Task: estimate the DFT-r2SCAN result for Ra3Ga2Ge4O14 (space group P321, No. 150).
Answer: Ge 4p PDOS per atom integrated over occupied states 1.0, occupied Ge 4p band center relative to the valence band maximum -4.81 eV, O 2p PDOS per atom integrated over occupied states 5.1 and occupied O 2p band center relative to the valence band maximum -2.73 eV

Task: estimate the r²SCAN + spin-orbit coupling result for magnesium tetraphosphide (space group P41212, No. 92).
Answer: VB spin splitting 8 meV, valence-band spin-splitting coefficient α 0.06 eV Å and spin splitting ΔCB 3 meV